wurtzite gallium(III) nitride (P6_3mc), (V_N + P_N) complex, charge 0, spin 1/2, about Cs symmetry, nucleus: Ga with 3 N at 1.94 to 1.99 Å, with the most spin, mean of 2 alike by PBEsol on HSE06 geometries (remark: the isotropic part lacks core polarization) → ⁶⁹Ga isotropic hyperfine coupling 727 MHz, ⁶⁹Ga anisotropic hyperfine parameter b (A∥ = a + 2b) 31.6 MHz